At the DFT (r2SCAN) level, TaCu2Zn in P4mm shows a formation energy of 0.01 eV/atom.
At the DFT (r2SCAN) level, rhombohedral PtTi3Se6 in R-3 shows a formation energy of -1.10 eV/atom.
According to DFT (r2SCAN), tetragonal Zr4AgAu in P4/mmm has a formation energy of -0.28 eV/atom.
At the DFT (r2SCAN) level, hexagonal Zr6RhGe2 in P-62m shows a formation energy of -0.68 eV/atom.
According to DFT (r2SCAN), UCoH6 in R-3m has a formation energy of -0.29 eV/atom.
At the r²SCAN+rVV10 level, orthorhombic Ho5PdBi2 in Pnma shows a formation energy of -0.83 eV/atom.
At the DFT (r2SCAN) level, tetragonal Y2Ru3PtSi4 in P-4m2 shows a formation energy of -1.03 eV/atom.
According to r²SCAN+U, trigonal Ba3CePu2O9 in P-3m1 has a formation energy of -3.37 eV/atom.
At the DFT (r2SCAN) level, tetragonal La2Ir2Pt2P3 in I-4m2 shows a formation energy of -1.26 eV/atom.
At the DFT (r2SCAN) level, hexagonal BaNi3Ge2 in P63/mmc shows a formation energy of -0.41 eV/atom.
At the DFT (r2SCAN) level, cubic HfRuRhGa in F-43m shows a formation energy of -0.88 eV/atom.
According to DFT (r2SCAN), monoclinic In3CrZr3S8 in P21/m has a formation energy of -1.23 eV/atom.